DFT results

Crystal & Space group & System & Functional & Ionization potential [eV] \\
\hline
tetragonal rubidium hafnium telluride Rb$_4$HfTe$_4$ (110) & I$\bar{4}$2m, no. 121 & 20.9 Å film & DFT (PBEsol) & 4.23 \\